First-principles data

Within r²SCAN+rVV10, a free-standing (110) film of 6 cation layers cut from rutile (P42/mnm) TiO2 (2×1 cell, bare, doped with 1 Zr for Ti per 38 Å² cell, dopants in the middle layers) (remark: not checked against measurements) is found to have a solution energy (taking up monoclinic ZrO2 and giving off rutile TiO2) of 0.704 eV per Zr and a magnitude of the doping-induced change in the vacuum-level step of 0.21 eV.